DFT results

## hydroxylated monoclinic HfO2(-111) surface (2.3 terminal OH/nm², 2.3 bridging OH/nm²), O atom (bonded to C and Hf; one of 2 alike) of intact adsorbed Hf(OtBu)4, surface coverage 0.57 nm⁻²
r²SCAN on r²SCAN+rVV10 geometries results
atoms-in-molecules (AIM) charge on O in the ground state: -1.21 e
Bader atomic charge q(O) in the core-hole final state, hole charge counted: -0.71 e
screening electrons gained by the adsorbate with the core hole (Bader count, which overstates charge transfer): 0.16
spread of the O 1s initial-state shifts across like atoms (highest minus lowest): 0.34 eV